optB86b-vdW on r²SCAN geometries predicts that Ag dissolved in VN (space group P$\bar{6}$m2, no. 187) (element-rich limits at μ$_{i}$ = μ$_{i}$(pure element) or where a vacancy formation energy reaches zero, other compounds neglected) (remark: the same calculation in r2SCAN missed its lab check; this route is in doubt) has an equilibrium activation energy of diffusion by V vacancies, from its most stable site (V-rich) of 7.03 eV, an equilibrium activation energy of diffusion by N vacancies, from its most stable site (V-rich) of 5.75 eV, an equilibrium activation energy of diffusion by V vacancies, from its most stable site (N-rich) of 4.30 eV and an equilibrium activation energy of diffusion by N vacancies, from its most stable site (N-rich) of 13.96 eV.
optB86b-vdW on r²SCAN geometries predicts that Mg dissolved in V$_{2}$N (space group P$\bar{3}$1m, no. 162) (element-rich limits at μ$_{i}$ = μ$_{i}$(pure element) or where a vacancy formation energy reaches zero, other compounds neglected) (remark: the same calculation in r2SCAN missed its lab check) has an equilibrium activation energy of diffusion by V vacancies, from its most stable site (V-rich) of 5.32 eV and an equilibrium activation energy of diffusion by V vacancies, from its most stable site (N-rich) of 3.68 eV.